At the r2SCAN level, Sc2Cr2CSi2 (space group C2/m, No. 12) (+3% [001] uniaxial strain) shows a volume of 14.4 Å³/atom. According to rVV10, C4H12Br4CuN2 (space group C2/c, No. 15) has a volume of 12.2 Å³/atom. According to r2SCAN+SOC, Sr2Ga2Bi (space group Cmmm, No. 65) (under biaxial strain of +3% in the (001) plane, other dimensions fixed) has an electronic density of states near the Fermi level (within about 0.2 eV) of 0.525 states/eV per atom, a strain energy of 14.16 meV/atom and an average in-plane stress (σ_xx + σ_yy)/2 (tensile > 0) of 2.478 GPa. At the MACE-MPA-0 (machine-learned potential) level, Sc4PtNi2Sn (space group R-3m, No. 166) (constrained to the Sc4PtNi2Ga lattice) shows a bulk elastic modulus of 122 GPa. According to LDA, NbW7 (space group P4/mmm, No. 123) (+2.4% [110] uniaxial strain) has an electronic density of states near the Fermi level (within about 0.2 eV) of 0.388 states/eV per atom. According to HSE06, BaTaIrO6 (space group P312, No. 149) has a magnetic moment of 0.22 Bohr magnetons per atom. According to r2SCAN, SrPdFeAs2 (space group F222, No. 22) (+2.4% [001] uniaxial strain) has an electronic density of states near the Fermi level (within about 0.4 eV) of 0.515 states/eV per atom, a maximum spin magnetic moment on a single atom of 2.919 Bohr magnetons, a strain energy of 1.054 meV/atom and a longitudinal stress in uniaxial tension (+) or compression (−) of 0.779 GPa. According to MS-PBEl, Pt7Ni2 (space group P-31m, No. 162) (spins antiparallel between neighbouring (11-20) planes) has a magnetic moment of 0.00 Bohr magnetons per atom.